DFT results

At the DFT-HSE06 level, a neutral native yttrium interstitial (Yᵢ) in magnesium yttrium sulfide (MgY₂S₃) in #164 (24-atom supercell) shows a N(E) within ~0.4 eV of E_F of 0.316 states/eV per atom. At the DFT-PBEsol level, tungsten incorporated on the vanadium sublattice (W_V) (site 1 of 2) in calcium vanadium antimonide (CaV₃Sb₄) in #69 (site fraction 1/12) shows a N(E) within ~0.4 eV of E_F of 0.775 states/eV per atom. According to HSE12, neutral nickel on the aluminum site (Ni_Al) (site 3 of 9) in Pt-Ni-Al compound Pt₅NiAl₉ in #156 (45-atom supercell) has a N(E) within ~0.4 eV of E_F of 0.181 states/eV per atom. According to MVS, a neutral Ag vacancy (next to 12 Ag) in Ag7Cu in Cmmm (32-atom cell) (remark: doubtful) has a N(E) within ~0.4 eV of E_F of 0.248 states/eV per atom. According to DFT (LDA), SrMgCu2 in P63/mmc has a N(E) within ~0.4 eV of E_F of 0.459 states/eV per atom. At the MS-PBEl level, the Fe-Pt compound Fe₂Pt in #227 shows a N(E) within ~0.4 eV of E_F of 0.574 states/eV per atom, a degree of spin polarisation around E_F of -26.05 % and a maximum atom-resolved spin moment of 2.771 μ_B. According to MS-PBEl, AlB2-type HfB₂ has a N(E) within ~0.4 eV of E_F of 0.097 states/eV per atom. According to DFT-PBEsol, Cu4Co2SiGeO10 in Cm has a N(E) within ~0.4 eV of E_F of 0.567 states/eV per atom, a degree of spin polarisation around E_F of -35.33 % and a maximum atom-resolved spin moment of 2.480 μ_B. At the HISS level, NbTi₃Si₃Ge in #6 shows a N(E) within ~0.4 eV of E_F of 0.362 states/eV per atom. At the DFT-r2SCAN level, a neutral iron-site vacancy (V_Fe) (site 1 of 2) in iron rhodium antimonide (Fe₃RhSb₈) in #10 (24-atom supercell) (remark: doubtful) shows a N(E) within ~0.4 eV of E_F of 0.520 states/eV per atom, a degree of spin polarisation around E_F of -16.03 %, a net spin magnetisation per cell of 2.147 μ_B and a maximum atom-resolved spin moment of 1.381 μ_B. At the DFT-r2SCAN level, neutral selenium on the scandium site (Se_Sc) in yttrium scandium selenide (YScSe₂) in #123 (32-atom supercell) shows a N(E) within ~0.4 eV of E_F of 0.505 states/eV per atom. At the DFT-r2SCAN level, a neutral carbon-site vacancy (V_C) (site 1 of 2) in Zr₈C₃N₄ in #12 (30-atom supercell) shows a N(E) within ~0.4 eV of E_F of 0.293 states/eV per atom. At the HISS level, chlorine incorporated on the oxygen sublattice (Cl_O) (next to 2 Ru) in K2NiF4-type Sr₂RuO₄ (25% Cl substitution) shows a N(E) within ~0.4 eV of E_F of 0.097 states/eV per atom. According to r²SCAN-L, copper incorporated on the nickel sublattice (Cu_Ni) in hafnium nickel silicide (HfNi₂Si₂) in #139 (25% Cu substitution) has a N(E) within ~0.4 eV of E_F of 0.431 states/eV per atom. According to DFT-HSE06, germanium incorporated on the silicon sublattice (Ge_Si) (site 3 of 3) in titanium silicide (Ti₁₃Si₃) in #25 (site fraction 1/6) has a N(E) within ~0.4 eV of E_F of 0.642 states/eV per atom. According to DFT-PBEsol, sulfur incorporated on the phosphorus sublattice (S_P) in skutterudite YRu₄P₁₂ (site fraction 1/24) has a N(E) within ~0.4 eV of E_F of 0.148 states/eV per atom.